Computed values

elpasolite Cs$_{2}$LiLuCl$_{6}$; HSE06; computed electronic band gap: 6.8 eV